When In31 Os1 P32 (space group P-43m, #215) is calculated with r2SCAN+rVV10, the V/N is 25.3 Å^3/atom.

When Rh4 Sb3 Sn1 Ti4 (space group P-43m, #215) (compare: mixture) is calculated with PBEsol, the volume calculated with the PBEsol functional is 18.70 Å^3/atom and the E_form at the PBEsol level is -0.770 eV per atom.

We ran r²SCAN on the (21-1) surface of Li3AgZn (space group P21/m) and found that its surface energy σ is 0.76 J/m2.

When Al1 Cu1 Mg2 Se4 (space group I-42m, #121) is calculated with r2SCAN+rVV10, the magnetic moment per atom is 0.00 μB per atom.

When the (100) surface of In2 Nb1 Ti3 (space group Cmmm, #65) is calculated with r²SCAN, the adsorption energy of intact NH3 (r²SCAN) is -1.16 eV.

We ran r2SCAN+rVV10 on Hf1 In3 Rh4 (space group I4/mmm, #139) and found that its magnetic moment per atom is 0.00 μB per atom.

We ran HSE06 on Ti3SnO8 (space group P2) and found that its calculated direct band gap is 4.17 eV and its calculated E_g (with SOC) is 4.01 eV.

We ran r2SCAN, from the Fermi surface on Ge1 Nb1 (space group P2_13, #198) and found that its mean plasma frequency is 3.96 eV.

When Nb5 Te4 (space group I4/m, #87) is calculated with r²SCAN, the crystallographic density D_x is 8.11 g/cc, the ΔE vs. competing phases is 17 meV atom⁻¹, the E_coh per atom is 5.03 eV per atom and the total DOS at the Fermi energy is 0.57 per eV per atom.

When Ge2 Se1 Te1 (space group Pm, #6) is calculated with r²SCAN, the formation energy from the elements is -0.08 eV per atom.

We ran r2SCAN+rVV10 on chalcopyrite BeSiAs2 and found that its V/N is 18.8 Å^3/atom.

We ran r²SCAN on Ca1 O3 Sr2 (space group Fddd, #70) and found that its V/N is 16.0 Å^3/atom.